Computed values

LuO14Ti4Y3 [C2/c] by r²SCAN -> volume 11.6 Å³/atom
Sc3AlN2 [P63/mmc] by r²SCAN+rVV10 -> volume 14.4 Å³/atom